Q: What does r2SCAN give for Ru4Al3P (Pmmm, orthorhombic)?
A: The theoretical E_g is 0.0 eV.

Task: estimate the r2SCAN result for SrAg2 (P6/mmm, hexagonal).
Answer: N(E_F) 0.37 per eV per atom

Task: estimate the r2SCAN result for Y3Cu4Ge2Si2 (Immm, orthorhombic).
Answer: orbital-resolved DOS at E_F for Y 4d (eV⁻¹ per Y atom) 0.29, orbital-resolved DOS at E_F for Cu 3d (eV⁻¹ per Cu atom) 0.080, orbital-resolved DOS at E_F for Ge 4s (eV⁻¹ per Ge atom) 0.004, orbital-resolved DOS at E_F for Ge 4p (eV⁻¹ per Ge atom) 0.087 and orbital-resolved DOS at E_F for Si 3p (eV⁻¹ per Si atom) 0.23

Q: What does r2SCAN give for Zr4In5Ga2 (P2/m, monoclinic)?
A: The average interband ε₂ between 800 and 2500 nm is 34.